First-principles data

Formula, Symmetry, Case, Functional, DOS near EF (about ±0.2 eV) [states/eV per atom]
GeZrSnS6, P3m1, on the lattice of HfZrSnS6, PBEsol, 0.550